Calculated properties

Fe2VSi [Fm-3m]; DFT (r2SCAN); maximum on-site magnetic moment 1.45 μB; magnetization 0.00 T; absolute spin polarisation at the Fermi level 0.0 %
Eu2SnCl6 [P-62m]; r²SCAN+rVV10 (remark: the magnetic order is undecided); maximum on-site magnetic moment 6.87 μB; magnetization 0.75 T; energy of the lowest non-ferromagnetic order relative to the ferromagnetic state 1 meV per magnetic atom